compound; symmetry; system; functional; result; experiment
LiSrIn4; Immm; -; DFT-r2SCAN; "calculated density 5.63 g/cm³; formation energy ΔEcp relative to the most competing phases 23 meV/atom; cohesive energy 2.59 eV/atom; density of states at the Fermi level 0.25 per eV per atom"; -
Sr5YO6; C2/m; -; DFT-r2SCAN; "calculated density 5.25 g/cm³; formation energy ΔEcp relative to the most competing phases 59 meV/atom; cohesive energy 5.49 eV/atom; density of states at the Fermi level 0.16 per eV per atom"; -
Hf3GaN; Cmcm; -; DFT-r2SCAN; "calculated density 12.60 g/cm³; formation energy ΔEcp relative to the most competing phases -46 meV/atom; cohesive energy 6.47 eV/atom; density of states at the Fermi level 0.47 per eV per atom"; -
GeSb3Te6; R3; -; rev-vdW-DF2; "calculated density 5.88 g/cm³; formation energy ΔEcp relative to the most competing phases 140 meV/atom; density of states at the Fermi level 0.60 per eV per atom"; -
In2TiO5; Pnma; spin polarization neglected; DFT-r2SCAN; "calculated density 6.23 g/cm³; cohesive energy 5.36 eV/atom"; In2TiO5 (Pnma): density 6280 kg/m³, or 6.28 g/cm³
SrLaGa3O7; Cmm2; -; DFT-r2SCAN; "calculated density 5.26 g/cm³; formation energy ΔEcp relative to the most competing phases -13 meV/atom; cohesive energy 5.53 eV/atom"; SrLaGa3O7 (P-421m): density 5.25 g/cm³ (single crystal, 298 K, approximate, pink Er-doped crystal, specific gravity)
bct Sn; I4/mmm; -; r2SCAN+rVV10; "calculated density 7.33 g/cm³; formation energy ΔEcp relative to the most competing phases 176 meV/atom; cohesive energy 3.24 eV/atom; density of states at the Fermi level 0.50 per eV per atom"; "Sn (I41/amd): cohesive energy 3.13 eV per atom (0 K); Sn (phase not stated): density 7.3 g/cm³ (293 K, higher of two allotrope values)"
La2NI; P6_3/mmc; -; DFT-r2SCAN; "calculated density 6.82 g/cm³; formation energy ΔEcp relative to the most competing phases 19 meV/atom; cohesive energy 4.95 eV/atom; density of states at the Fermi level 0.26 per eV per atom"; -
MnGa2; P-1; -; DFT-r2SCAN; "calculated density 7.12 g/cm³; formation energy ΔEcp relative to the most competing phases 84 meV/atom; cohesive energy 3.07 eV/atom; density of states at the Fermi level 0.47 per eV per atom"; -
CsICl2; R-3m; -; optB86b-vdW; "calculated density 3.98 g/cm³; formation energy ΔEcp relative to the most competing phases -46 meV/atom"; density 3.86 g/cm³
YPtBr; P-3m1; -; DFT-r2SCAN; "calculated density 7.37 g/cm³; formation energy ΔEcp relative to the most competing phases 75 meV/atom; cohesive energy 5.30 eV/atom"; -
As2Se5; Fdd2; -; DFT-r2SCAN; "calculated density 3.88 g/cm³; formation energy ΔEcp relative to the most competing phases 30 meV/atom; cohesive energy 2.70 eV/atom"; As2Se5 (amorphous, glass): density 4.53 g/cm³
CuZn2InS4; Pmn21; -; DFT-r2SCAN; "calculated density 4.45 g/cm³; formation energy ΔEcp relative to the most competing phases 8 meV/atom; cohesive energy 3.43 eV/atom"; -
Mo2O3; P4/mbm; -; r2SCAN+rVV10; "calculated density 6.01 g/cm³; formation energy ΔEcp relative to the most competing phases 153 meV/atom; cohesive energy 5.90 eV/atom; density of states at the Fermi level 0.16 per eV per atom"; -
V2Cu; Immm; spin polarization neglected; DFT-r2SCAN; "calculated density 7.11 g/cm³; cohesive energy 4.26 eV/atom; density of states at the Fermi level 0.824 per eV per atom"; -
CdSc2S4; Fd-3m; -; DFT-r2SCAN; "calculated density 3.51 g/cm³; formation energy ΔEcp relative to the most competing phases -21 meV/atom; cohesive energy 4.81 eV/atom"; -
AgCd2AlSe4; I-42m; -; r2SCAN+rVV10; "calculated density 5.33 g/cm³; formation energy ΔEcp relative to the most competing phases -1 meV/atom; cohesive energy 3.27 eV/atom"; -
CuMg2AlSe4; I-42m; -; r2SCAN+rVV10; "calculated density 4.00 g/cm³; formation energy ΔEcp relative to the most competing phases 26 meV/atom; cohesive energy 3.86 eV/atom"; -
ScFeCo2; R-3m; -; DFT-r2SCAN; "calculated density 6.68 g/cm³; formation energy ΔEcp relative to the most competing phases 41 meV/atom; cohesive energy 4.76 eV/atom; density of states at the Fermi level 0.66 per eV per atom"; -
Ag2CdGeO4; Pmn2_1; -; DFT-r2SCAN; "calculated density 6.50 g/cm³; formation energy ΔEcp relative to the most competing phases 47 meV/atom; cohesive energy 3.80 eV/atom"; -
GaAlSe3; Cc; -; DFT-r2SCAN; "calculated density 4.39 g/cm³; formation energy ΔEcp relative to the most competing phases 3 meV/atom; cohesive energy 3.65 eV/atom"; -
SmVO4; I41/amd; -; DFT-r2SCAN; "calculated density 5.23 g/cm³; formation energy ΔEcp relative to the most competing phases -233 meV/atom"; -
La2Mn2Co15; R-3m; -; DFT-r2SCAN; "calculated density 8.27 g/cm³; formation energy ΔEcp relative to the most competing phases 40 meV/atom; cohesive energy 4.51 eV/atom; density of states at the Fermi level 0.59 per eV per atom"; -
Ge5Te6; Pm; -; HSE06+D3; "calculated density 5.89 g/cm³; formation energy ΔEcp relative to the most competing phases 45 meV/atom"; -